{"compound": "MgSb2O6", "space_group": "P42/mnm, No. 136", "system": "(100) facet, thickness t = 4.7 Å", "method": "r²SCAN", "surface energy [J/m²]": 1.5}
{"compound": "InSc2", "space_group": "P63/mmc, No. 194", "system": "(10-10) facet, thickness t = 12.9 Å", "method": "PBEsol", "surface energy [J/m²]": 1.4}
{"compound": "CuAl2-type NiZr2", "system": "(101) facet, thickness t = 8.0 Å", "method": "LDA", "remark": "doubtful: it includes the strain energy of another functional's geometry", "surface energy [J/m²]": 2.1}
{"compound": "PtNiSi2", "space_group": "Pmn21", "system": "(100) surface, 7.0 Å film", "method": "MACE-MPA-0 (machine-learned potential)", "surface energy [J/m²]": 1.6}